Calculated properties

goethite (HFeO2) (space group Pnma) | PBE | calculated Eg: 0.47 eV
Co2SiO4 (space group I-42m) | PBE | calculated Eg: 0.30 eV
ordered In0.5Al1.5O3 (space group R3), under biaxial strain of -1.5% in the (11-20) plane | HSE06@PBE | calculated Eg: 5.50 eV
1T-PtS2 | HSE06 | calculated Eg: 1.15 eV [experiment: band gap = 0.95 eV (layer-type structure)]